Calculated properties

first transition state in the aqueous oxidation of the Si-H bond of SiH2(GeH3)-H (a cluster model of SiGe) by ClO⁻, 3 further explicit waters, etchant at 1 mol/L, multistep oxidation; at this point: Si-O forms by B3LYP-D4/C-PCM => Si(central)–H(leaving) bond length 1.528 Å, unsigned wavenumber of the imaginary mode 70 cm^-1, length of the forming Si–O bond 2.233 Å, angle between the forming bond and the leaving-group bond 178 °
bare GaN(10-10) surface, C atom (bonded to 3 H, and to Ga of the surface) of intact adsorbed AlMe3, adsorbed at an areal density of 1.01/nm² by r2SCAN ΔSCF on r2SCAN+rVV10 geometries (remark: its lab check passed, but had no case like this; partly dissociated, with a bond stretched by over 18%; at best metastable, as a reacted form is lower) => C 1s core-level binding energy (CLBE, from the surface's pre-adsorption vacuum level, aligned to one measured peak) 289.26 eV
an adlayer of CH3CH(CH2)CH3 on Al/Ru-terminated RuAl(110), 1.01 nm² cell by rev-vdW-DF2 (remark: a forced packing, past saturation) => Φ at 5.9 adsorbates per nm² 3.89 eV, Bader net charge per adsorbed species (mean) at 5.9/nm² -0.34 e, Φ at 6.9 adsorbates per nm² 3.83 eV, Bader net charge per adsorbed species (mean) at 6.9/nm² -0.34 e, Φ at 7.9 adsorbates per nm² 3.53 eV, Bader net charge per adsorbed species (mean) at 7.9/nm² -0.29 e
glassy Hf₂Si₂O₅N₂, reaction Hf-O + HBr → Hf-Br + H-O of one molecule with one Hf-O bond, at one 2.09 Å bond picked as typical, with the attacked Hf bonded to 5 O and 2 N, and the leaving O to 3 Hf at angles of 99° and 132° to the bond, in the product by r2SCAN+rVV10 (remark: a learned potential made the glass; other bonds change too; the molecule splits at another bond first; the attacked bond doesn't fully break) => net Bader charge of the hafnium atom under attack 2.52 e, Bader charge on the leaving O atom -1.37 e, QTAIM charge of the molecule's Br atom -0.56 e, atoms-in-molecules (AIM) net charge of the transferred hydrogen 0.63 e
gaseous IrH(PF3), name: hydrido(trifluorophosphine)iridium by binary-encounter-Bethe (BEB) theory on G0W0 levels//ωB97X-D3(BJ) (remark: not checked against measurements) => total electron-impact ionization cross section Q_ion(8 eV) 0.0250 Å², total electron-impact ionization cross section Q_ion(10 eV) 0.676 Å², total electron-impact ionization cross section Q_ion(12 eV) 1.70 Å², total electron-impact ionization cross section Q_ion(15 eV) 3.23 Å², total electron-impact ionization cross section Q_ion(20 eV) 5.82 Å², total electron-impact ionization cross section Q_ion(30 eV) 9.80 Å²
InAl3As4 (space group P-43m), B on As's site, an ordered alloy by DFT-HSE06 (remark: not converged with the cell's size) => zero-phonon line for electron capture in charge state -1 1.44 eV, Franck–Condon shift for electron capture at charge -1 0.25 eV, average vibrational quantum for electron capture by a centre of charge -1 39 meV, Huang–Rhys factor S (lower bound, electron capture, q = -1) 6.5, classical electron capture barrier for charge state -1 1.41 eV, photoluminescence peak energy for radiative recombination of a conduction-band electron with the defect in charge state -1 1.19 eV
P (space group Cmce), black-phosphorus-type structure, axes a < c < b, in tension along [010], other stresses relaxed by r2SCAN+rVV10 (remark: past the first instability in r2SCAN+rVV10) => lowest vibrational frequency of a small supercell strained 7.5% in tension (rigid translations removed, imaginary shown as negative) 0.36 THz, lowest vibrational frequency of a small supercell strained 10% in tension (rigid translations removed, imaginary shown as negative) 0.34 THz
gaseous SeH(NiPr2), name: (diisopropylamido)hydridoselenium by G0W0@ωB97X-D3(BJ)//ωB97X-D3(BJ) => IE of occupied level 1, numbered from the top with degenerate levels merged 8.5 eV, IE of occupied level 2, numbered from the top with degenerate levels merged 8.8 eV, IE of occupied level 3, numbered from the top with degenerate levels merged 11.4 eV, IE of occupied level 4, numbered from the top with degenerate levels merged 11.7 eV, IE of occupied level 5, numbered from the top with degenerate levels merged 12.1 eV, IE of occupied level 6, numbered from the top with degenerate levels merged 12.5 eV
clean (111) facet of bixbyite-structured In₂O₃, Cl atom (bonded to Hf; one of 3 alike) of intact adsorbed HfCl4, adsorbed at an areal density of 0.56/nm² by r2SCAN+rVV10 (remark: partly dissociated, with a bond stretched by over 18%; at best metastable, as a reacted form is lower) => internuclear distance of the chlorine-hafnium bond 2.34 Å, height h above the top non-H atom of the adsorbate-free slab 2.8 Å
gas-phase protolysis Cu(hfac)(vtms) + H2O2 → Cu(vtms)(OOH) + Hhfac, Hhfac: hexafluoroacetylacetone (enol), hfac: hexafluoroacetylacetonate, vtms: vinyltrimethylsilane, SiC5H12 by r2SCAN-D4//ωB97X-D3(BJ) (remark: the same calculation in ωB97M-V missed its lab check on transition metals' reaction enthalpies) => ΔH_rxn at 298 K 120.7 kJ/mol
baddeleyite-type HfO₂, zirconium–barium complex (ZrHf–BaHf), charge -1, spin 1/2, about C1 symmetry, nucleus: Hf with 7 O at 1.98 to 2.31 Å, 2.29 Å from the atom with the most spin by DFT-HSE06 (remark: this charge is never the stable one; the isotropic part lacks core polarization) => Hf-177 isotropic HFCC -20.0 MHz, ¹⁷⁷Hf dipolar HFC A_dip (A∥ = A_iso + 2A_dip) -0.64 MHz
the reaction Rh(hfac)(CO)2* → Rh(CO)2* + hfac* on Rh(111) precovered with 2.5 CH3 per nm², 1.57 nm² cell, hfac: hexafluoroacetylacetonate by harmonic transition-state theory on RPBE//rev-vdW-DF2 (remark: the barrier may be too high, as the path starts above the reactants' lowest state; the search may have missed a lower arrangement of the layer; may be too fast, as any rise to the separated fragments isn't counted) => base-10 logarithm of the forward reaction rate constant in s⁻¹ at 200 °C 6.9, base-10 logarithm of the forward reaction rate constant in s⁻¹ at 300 °C 8.1, base-10 logarithm of the forward reaction rate constant in s⁻¹ at 400 °C 9.0, log10(sr) at 300 °C, with sr the reactive sticking coefficient without blocking by the layer -7.7
fluorinated wurtzite ZnO(10-10), with 11.9 F per nm², ligand transfer F* + Al(CH3)2(OCH3) → OCH3* + AlF(CH3)2, which hands OCH3 to a top Zn atom (originally bonded to 4 F and 1 O), 1.34 nm² cell by RPBE//r2SCAN+rVV10 (remark: not checked against measurements; other bonds change too; the surface is metastable, as it has a lower form) => overall reaction energy, separated reactants to separated products -0.44 eV, reaction energy before product desorption, relative to the separated reactants -1.05 eV, energy to desorb the gaseous product 0.60 eV
gaseous TiBr3, name: titanium tribromide by binary-encounter-Bethe (BEB) theory on G0W0 levels//ωB97X-D3(BJ) (remark: not checked against measurements) => total electron-impact ionization cross section Q_ion(70 eV) 16.0 Å², total electron-impact ionization cross section Q_ion(100 eV) 15.1 Å², total electron-impact ionization cross section Q_ion(200 eV) 11.4 Å², total electron-impact ionization cross section Q_ion(500 eV) 6.51 Å², total electron-impact ionization cross section Q_ion(1000 eV) 3.90 Å²
unsupported 8-cation-layer (011) slab cleaved from ferroelectric o-ZrO₂ (Pca21), polar axis along c, 1 NH₃ adsorbed on each surface per 38 Å² cell by one-shot HSE06 on r2SCAN+rVV10 orbitals and geometries (remark: not checked against measurements; includes the effect of the field from its faces' net charge; the bare film is only metastable; it may have no barrier to the lower form; only metastable) => adsorption energy per NH₃ relative to the bare film (negative if favorable) -1.076 eV
the reaction Ru(cymene)(tmm)* → Ru(CH2C(CH)CH2)(cymene)* + H* on Ru(0001) precovered with 7.5 NH per nm², 1.59 nm² cell, cymene: p-cymene, tmm: trimethylenemethane by RPBE//rev-vdW-DF2 (remark: the layer has a lower arrangement that the search missed; the clean surface's value is doubtful; it binds differently on the clean surface) => coverage-induced shift of the transition-state energy from its clean-surface value, both relative to the gas phase 1.12 eV
Cl on Se's site beside a vacancy of Se across the layer in free-standing monolayer 2H-MoSe₂ by r2SCAN+rVV10 (remark: not checked against measurements) => Eb (isolated defects minus complex) for neutral pair from neutral constituents 0.70 eV
amorphous InGaZnO_x (In/Ga/Zn molar ratio 4/1/1), H atom (neighbours In at 1.80 Å (which has 4 O); nearest O at 2.85 and 2.88 Å) at interstitial H (charge -1; as H on metal; nearest metals In at 1.8 Å, In at 3.1 Å, In at 3.4 Å, In at 3.5 Å and In at 3.5 Å) by LAK on r2SCAN geometries (remark: such values missed their lab check, which had only other elements; a learned potential made the glass; usually not the lowest form at this charge) => electric quadrupole coupling constant C_Q of the ²H nucleus 0.051 MHz, η (EFG) 0.01
clean, distorted cubic TaN(100) surface, C atom (in C5H7O; bonded to 3 H and C; one of 2 alike) of reacted acetylacetone (enol) (split into C5H7O (on Ta) and OH (on Ta)), adsorbed at an areal density of 0.65/nm² by RPBE ΔSCF on r2SCAN+rVV10 geometries (remark: not checked against measurements; the thin slab distorts; the surface is metastable, as it has a lower form; the slab is probably too thin, so it may be 0.4 eV off; other products may be lower) => core-level C 1s binding-energy shift (relative to C bonded to 3 H and C in gaseous Hacac, a mean over 2 such atoms, after adding the adsorbate-free surface's work function) -3.02 eV
cubic Cu₂O (space group Pn-3m), calcium interstitial (Caᵢ), in the lowest-lying minimum on its diffusion path by DFT-HSE06 (remark: a rival form or path lies close; not checked against measurements) => lowest principal value of the defect elastic dipole, q = +2, Fermi energy at the valence-band maximum (expansion positive) 8.4 eV, intermediate principal value of the elastic dipole tensor (positive = expansive) for charge state +2, Fermi level at the VBM 8.5 eV, largest principal value of the elastic dipole tensor in charge state +2 with the Fermi level at the VBM (positive for lattice expansion) 10.2 eV
gas-phase ion-pair formation e⁻ + ScEt2(OH) → ScEt(OH)⁺ + C2H5⁻ + e⁻ by B2GP-PLYP-D3(BJ)//ωB97X-D3(BJ) (remark: not checked against measurements) => 0 K thermochemical threshold energy 8.77 eV
water attack on cluster-modeled SiO₂ (SiF₃-OSi(OH)₃) with Si-O bond rupture in aqueous solution, associative mechanism, in pure water, 4 extra water molecules treated explicitly by ωB97M-V/C-PCM//B3LYP-D4 (remark: this method missed its lab check; the change with temperature is unreliable) => log10 of the Eyring rate constant per bond (s⁻¹) in pure water at 80 °C 5.2, log10 of the Eyring rate constant per bond (s⁻¹) in pure water at 160 °C 4.6
Si₀.₅Ge₀.₅(100)-2×1:H (one per dimer atom) + O (3.3 per nm²), recoil ejection of SiO from the surface, E_kick = 14.81 eV away from the surface along its normal, on SiO as a whole incl. bridging ligands, single run, 3 Si-Ge and 1 O-Si anchoring bonds, Si 3.54 Å below the topmost atom, 1.22 nm² cell, 0 K by r2SCAN molecular dynamics => mag. moment on the SiO (atomic spheres, 6.86 fs) 0.00 Bohr magnetons, mag. moment on the SiO (atomic spheres, 14.94 fs) 0.00 Bohr magnetons, mag. moment on the SiO (atomic spheres, 23.72 fs) 0.15 Bohr magnetons, mag. moment on the SiO (atomic spheres, 34.13 fs) 0.17 Bohr magnetons, mag. moment on the SiO (atomic spheres, 46.13 fs) 0.08 Bohr magnetons, mag. moment on the SiO (atomic spheres, 56.53 fs) 0.09 Bohr magnetons
Ti5Si3 (space group P63/mcm), Mn5Si3-type structure, in tension along [0001], other stresses relaxed by DFT-r2SCAN (remark: run without spin, though a magnetic state lies lower at the highest stress) => lateral strain in the [2-1-10] direction at 1% elongation -0.1 %, lateral strain in the [2-1-10] direction at 2.5% elongation -0.3 %, lateral strain in the [2-1-10] direction at 5% elongation -0.6 %, lateral strain in the [2-1-10] direction at 7.5% elongation -0.9 %